{"compound": "Pt(111) clean surface", "system": "reaction InMe3 → InMe2* + Me* (dissociative adsorption), 1.07 nm² supercell", "method": "RPBE//r2SCAN+rVV10", "remark": "not checked against measurements; its electronic state is in doubt", "reaction energy (from the separated reactants to the product) [eV]": -1.39}
{"compound": "reaction H2O* + Cl* → HCl* + OH* on Al/Cu-terminated θ-CuAl2(101)", "method": "rev-vdW-DF2", "remark": "not checked against measurements", "reaction energy (each species adsorbed separately) [eV]": 0.65}
{"compound": "Y2O3(111) (bixbyite, Ia-3, fluorinated surface, 3.1 F/nm²)", "system": "ligand transfer F* + SiHCl(CH3)2 → Cl* + SiHF(CH3)2, which hands Cl to a top Y atom (originally bonded to 3 O and 3 F), 1.94 nm² supercell", "method": "rev-vdW-DF2//r2SCAN+rVV10", "remark": "not checked against measurements", "reaction energy (from the separated reactants to the separated products) [eV]": -0.32, "reaction energy (from the separated reactants to the adsorbed products, before desorption) [eV]": -0.98, "desorption energy of the gaseous product [eV]": 0.67}
{"compound": "F–H bond cleavage in HF* on Si-terminated tetragonal MoSi2(112) precovered to 9.7 F per nm²", "system": "supercell area of 1.24 nm²", "method": "optB88-vdW//rev-vdW-DF2", "remark": "not checked against measurements; the surface itself rearranges; may include a further rebuilding of the surface", "reaction energy (each species adsorbed separately) [eV]": -0.86}
{"compound": "Si(100)-(2×1), with one F on each dimer atom", "system": "etch step (*Si)SnF3 + F(g) → *Si• + SnF4(g) (F• breaking the last Sn-Si back bond, from the Sn side; once the site has reacted with 2 F2; Sn in place of the reacting Si atom), 1.18 nm² cell", "method": "RPBE//r2SCAN+rVV10", "remark": "not checked against measurements", "reaction energy (from the separated reactants to the separated products) [eV]": -3.35}
{"compound": "reaction ZrCpCl3* + Al(CH3)3* → Al(CH3)3Cl* + ZrCpCl2* on Al-terminated D023-ZrAl3(110)", "method": "r2SCAN+rVV10//rev-vdW-DF2", "remark": "this method puts whole depositions too far uphill", "reaction energy (each species adsorbed separately) [eV]": 0.31}
{"compound": "Al–Cl bond-breaking step Al[MeC(NMe)2]Cl2* → Al[MeC(NMe)2]Cl* + Cl* on RuAl(110) (mixed Al/Ru termination)", "system": "Me-amd: N,N'-dimethylacetamidinate", "method": "r2SCAN+rVV10//rev-vdW-DF2", "remark": "this method puts whole depositions too far uphill; the slab's lower magnetic state isn't used", "reaction energy (each species adsorbed separately) [eV]": 0.00}
{"compound": "Ge(100)-(2×1) passivated with one F per dimer atom (two per dimer)", "system": "etch step (*Ge)2GeF2 + Cl(g) → (*Ge)GeClF2 + *Ge• (Cl• breaking the Ge-Ge back bond; once the site has reacted with 1 F2), 1.28 nm² supercell", "method": "HSE06-D3(BJ)//r2SCAN+rVV10", "remark": "not checked against measurements; without the halogen atom's spin-orbit coupling", "reaction energy (from the separated reactants to the product, at the best site found) [eV]": -1.61}
{"compound": "reaction Rh(hfac)(CO)2* + O* → Rh(CF3C(O)CC(CF3)O)(CO)2* + OH* on Rh(100)", "system": "hfac: hexafluoroacetylacetonate", "method": "optB88-vdW//rev-vdW-DF2", "remark": "this method puts whole depositions too far uphill", "reaction energy (each species adsorbed separately) [eV]": 0.33}
{"compound": "iPr-amd ligand loss from adsorbed Al(iPr-amd)(CH3)2, giving Al(CH3)2* + iPr-amd* on Al-terminated Ni2Al3(10-11)", "system": "iPr-amd: N,N'-diisopropylacetamidinate", "method": "RPBE//rev-vdW-DF2", "remark": "this method puts whole depositions too far uphill", "reaction energy (each species adsorbed separately) [eV]": -1.02}
{"compound": "Ta3N5 (amorphous)", "system": "reaction Ta-N + NH3 → Ta-NH2 + H-N of one molecule with one Ta-N bond, one typical site: 2.06 Å bond, attacked Ta with 5 N neighbors, leaving N with 4 Ta neighbors, angles to the bond 100°, 112° and 134°", "method": "rev-vdW-DF2 on r2SCAN+rVV10 geometries", "remark": "the same calculation in r2SCAN+rVV10 missed its lab check on reaction energies; a learned potential made the glass; other bonds change too; the search is unsure in glasses with a metal; the attacked bond doesn't fully break", "reaction energy (from the free gas and the empty glass, negative if favourable) [eV]": 1.55}
{"compound": "the reaction Si2H6* + F* → SiH3SiH2* + HF* on Si-terminated ZrSi2(021) (axes c < a < b)", "method": "r2SCAN+rVV10//rev-vdW-DF2", "remark": "not checked against measurements; a pose with a barely broken bond is lower", "reaction energy (each species adsorbed separately) [eV]": 0.22}
{"compound": "α-Al2O3(0001) slab with a fluorinated surface holding 15.3 F per nm²", "system": "ligand transfer F* + TiCl4 → Cl* + TiFCl3, which hands Cl to a top Al atom (originally bonded to 3 O and 3 F; already with 2 Cl in place of as many F), 1.37 nm² supercell", "method": "RPBE//r2SCAN+rVV10", "remark": "not checked against measurements; a surface atom is also pulled from its site; the product has a lower form", "reaction energy (from the separated reactants to the separated products) [eV]": 0.22, "desorption energy of the gaseous product [eV]": 0.17}
{"compound": "the reaction CH3C(CH2)NC(CH2)NCH(CH2)CH2* → CH2CH(CH2)NC(CH2)NC(CH2)CH2* + H* on Ni/Si-terminated NiSi(010) (axes b < a < c)", "method": "rev-vdW-DF2", "remark": "not checked against measurements", "reaction energy (each species adsorbed separately) [eV]": -0.16}
{"compound": "adsorbed HCOOH → adsorbed COOH + adsorbed H on Ir(111) bearing 2.5 Me-amd ligands per nm²", "system": "1.61 nm² cell, Me-amd: N,N'-dimethylacetamidinate", "method": "r2SCAN+rVV10//rev-vdW-DF2", "remark": "not checked against measurements", "reaction energy (each species adsorbed separately) [eV]": -0.75}
{"compound": "(100) surface of Si0.5Ge0.5 in the 2×1 reconstruction with one H at each end of every dimer", "system": "etch step (*Si)Ge(OH)3 + H2O(g) → *SiH + Ge(OH)4(g) (H2O breaking the last Ge-Si back bond; once the site has reacted with 2 H2O), scission of the 2.39 Å bond at the Ge with starting bonds Ge-O 1.78, 1.79, 1.80 Å and Ge-Si 2.39 Å, in-plane cell area 1.22 nm²", "method": "HSE06-D3(BJ)//r2SCAN+rVV10 with a ωB97M-V cluster correction", "remark": "not checked against measurements; may include the relief of strain in an etched pit; one random arrangement of the alloy", "reaction energy (from the separated reactants to the separated products) [eV]": 0.04, "reaction energy (from the separated reactants to the adsorbed products, before desorption) [eV]": -0.48, "desorption energy of the gaseous product [eV]": 0.51}
{"compound": "reaction Ti(CH3)2Cp2* → Ti(CH3)2(Cp)* + (Cp)* on Si/Ti-terminated Ti5Si3(0001)", "method": "r2SCAN+rVV10//rev-vdW-DF2", "remark": "this method puts whole depositions too far uphill; run without spin, with rev-vdW-DF2's change with spin added; the program warned about an electronic state", "reaction energy (each species adsorbed separately) [eV]": -2.44}
{"compound": "the reaction Hf(N(CH3)2)3Cp(NH)* + H* → Hf(N(CH3)2)2Cp(NH)* + HN(CH3)2* on Hf/N-terminated HfN(100)", "method": "rev-vdW-DF2", "remark": "this method puts whole depositions too far uphill", "reaction energy (each species adsorbed separately) [eV]": 0.09}
{"compound": "α-cristobalite SiO2(101) with 4.9 single silanols per nm²", "system": "etch step (*O)2GeF2 + HF(g) + H2O(g) → (*O)GeF3 + *OH + H2O(g) (HF breaking the Ge-O back bond, with H2O as the proton's relay; once the site has reacted with 1 HF; Ge in place of the reacting Si atom), 1.63 nm² cell", "method": "r2SCAN+rVV10", "remark": "not checked against measurements; other bonds change too", "reaction energy (from the separated reactants to the separated products, at the best site found) [eV]": -0.38}
{"compound": "Pd(111) with a terrace Cl density of 1.0 per nm²", "system": "etch step *Pd + *Cl → PdCl(g) (the Pd is an adatom, and takes Cl from the terrace), 1.05 nm² supercell", "method": "r2SCAN+rVV10", "remark": "not checked against measurements; r2SCAN+rVV10's magnetism here may be an artefact; the open-shell product is less sure", "reaction energy (to the separated products) [eV]": 3.39, "desorption energy of the gaseous product [eV]": 3.34, "desorption energy of the gaseous product (from its lowest adsorbed form found) [eV]": 3.43}
{"compound": "reaction Ru(Me-amd)2(CO)2* + O* → Ru(Me-amd)(CO)2* + CH3NC(CH3)(O)NCH3* on Ru(0001)", "system": "Me-amd: N,N'-dimethylacetamidinate", "method": "r2SCAN+rVV10//rev-vdW-DF2", "remark": "this method puts whole depositions too far uphill; a ligand is bound by another atom than usual", "reaction energy (each species adsorbed separately) [eV]": 0.71}
{"compound": "SiF3I* → SiF3* + I* on Si-terminated HfSi(210) (b < c < a)", "method": "optB88-vdW//rev-vdW-DF2", "remark": "not checked against measurements", "reaction energy (each species adsorbed separately) [eV]": -1.49}
{"compound": "the reaction Co(CH3N(CH2)CH2CH2N(CH3)CH3)Cl2* → CoCl2* + CH3N(CH2)CH2CH2N(CH3)CH3* on Co/Si-terminated CoSi2(110)", "method": "RPBE//rev-vdW-DF2", "remark": "this method puts whole depositions too far uphill", "reaction energy (each species adsorbed separately) [eV]": -0.18}
{"compound": "organosilicate glass (SiCOH) with CH2 as a quarter of its bridges (modelled as Si32C16O48H32)", "system": "reaction Si-C + H2S → Si-SH + H-C of one molecule with one Si-C bond, at one 1.9 Å bond picked for a low product, with the attacked Si bonded to 1 O and 3 C, and the leaving C to 2 H and 2 Si at angles of 108°, 109° and 117° to the bond", "method": "PBE0-D3(BJ) on r2SCAN+rVV10 geometries", "remark": "the same calculation in r2SCAN+rVV10 missed its lab check on reaction energies; the glass is a bond-switching model", "reaction energy (from the free gas and the empty glass, negative if favourable) [eV]": -0.74}
{"compound": "monoclinic HfO2(-111) surface, hydroxylated to 2.3 terminal OH nm⁻² and 2.3 bridging OH nm⁻², with 2.3 H2O nm⁻²", "system": "reaction O-H* + SiH2(NEt2)2 → O-SiH2(NEt2)* + HNEt2 (first ligand exchange), 1.31 nm² supercell", "method": "HSE06-D3(BJ)//r2SCAN+rVV10", "remark": "not checked against measurements; other bonds change too", "reaction energy (from the separated reactants to the separated products) [eV]": -0.51, "reaction energy (from the separated reactants to the adsorbed products, before desorption) [eV]": -0.97, "desorption energy of the gaseous product [eV]": 0.45}
{"compound": "otherwise bare InN(11-20)", "system": "reaction CH3* → CH2* + H* (decomposition of an adsorbed fragment; the group's H moves to a surface N atom that is three or more bonds from its site, and its C atom bonds to a surface In atom that is two bonds from its site) at two bonded surface atoms (In-CH3 and N-H), 1.40 nm² supercell", "method": "r2SCAN+rVV10", "remark": "not checked against measurements", "reaction energy [eV]": 0.77, "reaction energy (to the product, at the best site found) [eV]": -0.47}
{"compound": "hydrogenated amorphous silicon, with 10% H (modelled as H12Si108)", "system": "reaction Si-H + H2S → Si-SH + H2 of one molecule with one Si-H bond, mean over 3 typical bonds", "method": "r2SCAN on r2SCAN+rVV10 geometries", "remark": "the same calculation in r2SCAN+rVV10 missed its lab check on reaction energies; a learned potential made the glass; some cells of the glass have a lower form", "reaction energy (from the free gas and the empty glass, with the by-product removed to the gas, negative if favourable) [eV]": 0.12}
{"compound": "La2Hf2O7 (amorphous)", "system": "reaction La-O + HCl → La-Cl + H-O of one molecule with one La-O bond, averaged over 2 representative bonds", "method": "rev-vdW-DF2 on r2SCAN+rVV10 geometries", "remark": "the same calculation in r2SCAN+rVV10 missed its lab check on reaction energies; a learned potential made the glass; the search is unsure in glasses with a metal; at some sites the attacked bond doesn't fully break; at some sites it includes a lasting rearrangement of the glass", "reaction energy (from the free gas and the empty glass, negative if favourable) [eV]": -0.39}
{"compound": "the reaction Si2H6* + Br* → SiH3SiH2* + HBr* on Mo(321) precovered with 6.3 Br per nm²", "system": "1.11 nm² cell", "method": "RPBE//rev-vdW-DF2", "remark": "not checked against measurements; an adsorbed state may be short-lived; it may split as it lands; the layer rearranges into a higher form than its reference, and a lower one may exist", "reaction energy (each species adsorbed separately) [eV]": 0.57}
{"compound": "fluorinated rutile SnO2(110), with 9.3 F per nm²", "system": "ligand transfer F* + Sn(acac)2 → acac* + SnF(acac), which hands acac to a top Sn atom (originally bonded to 5 O and 1 F), 1.29 nm² cell", "method": "HSE06-D3(BJ)//r2SCAN+rVV10", "remark": "not checked against measurements; sensitive to the slab's thickness", "reaction energy (from the separated reactants to the separated products) [eV]": -0.18, "reaction energy (from the separated reactants to the adsorbed products, before desorption) [eV]": -1.32, "desorption energy of the gaseous product [eV]": 1.14}
{"compound": "hydroxylated wurtzite ZnO(0001) (5.6 bridging OH nm⁻²)", "system": "reaction O-InMe(dmp)* + H2O → O-In(OH)(dmp)* + CH4 (co-reactant's ligand exchange; following O-H* + InMe2(dmp) → O-InMe(dmp)* + CH4; the grafted In is bonded to one O and one OH of the surface; dmp = 3-dimethylaminopropyl), 1.08 nm² supercell", "method": "r2SCAN+rVV10", "remark": "not checked against measurements; other bonds change too; the polar slab has an unscreened field; the reference surface relaxed to a lower form", "reaction energy (from the separated reactants to the separated products) [eV]": -0.58, "reaction energy (from the separated reactants to the adsorbed products, before desorption) [eV]": -0.70, "desorption energy of the gaseous product [eV]": 0.12}
{"compound": "reaction Ta(Cp)* → Ta(cyclo[CCHCHCHCH])* + H* on Si-terminated TaSi2(10-12) precovered with 11.8 Si per nm²", "system": "supercell area of 1.53 nm²", "method": "rev-vdW-DF2", "remark": "this method puts whole depositions too far uphill", "reaction energy (each species adsorbed separately) [eV]": 0.28}